Computed values

Within r2SCAN+rVV10, the thorium nickel silicide ThNiSi (I41md) is found to have an electronic density of states near the Fermi level (within about 0.2 eV) of 0.773 states/eV per atom.